Computed values

Calculations on the (H(i) + Li(Al)) complex in wurtzite aluminum nitride (charge 0, spin 1/2, about Cs symmetry, nucleus: N with 4 Al at 1.88 to 1.90 Å, 2.9 Å from the atom with the most spin, mean of 2 alike) with PBEsol on HSE06 geometries yield a ¹⁴N isotropic hyperfine coupling constant of 1.58 MHz, a nitrogen-14 anisotropic hyperfine parameter (A∥ − a)/2 of 2.98 MHz, a quadrupolar coupling constant CQ for nitrogen-14 of 0.22 MHz and a ∫(ρ↑ − ρ↓) dV over the atom's Voronoi cell of 0.055 electrons.
With r2SCAN on HSE06 geometries, we obtain for the (N(i) + Sc(Ga)) complex in wurtzite gallium nitride (space group P63mc) (charge +1, spin 1, about Cs symmetry, nucleus: N with 1 N at 1.26 Å, 1 Ga at 1.93 Å and 1 Sc at 2.12 Å, part of the defect and with the most spin) (remark: in a test radical the isotropic part was over 25% off the all-electron value) a ¹⁴N isotropic hyperfine coupling constant of 22.6 MHz and a nitrogen-14 anisotropic hyperfine parameter (A∥ − a)/2 of -11.8 MHz.
Calculations on B on N's site next to N on B's site in h-BN (space group P63/mmc) (at the measured lattice, charge -1, spin 1/2, about C1 symmetry, nucleus: N with 2 B at 1.38 to 1.45 Å and 1 N at 1.42 Å, part of the defect, 2.61 Å from the atom with the most spin) with DD-PBE0 on HSE06 geometries (remark: this charge is never the stable one) yield a ¹⁴N isotropic hyperfine coupling constant of 0.20 MHz, a nitrogen-14 anisotropic hyperfine parameter (A∥ − a)/2 of 2.27 MHz, a quadrupolar coupling constant CQ for nitrogen-14 of 5.52 MHz and a ∫(ρ↑ − ρ↓) dV over the atom's Voronoi cell of 0.041 electrons.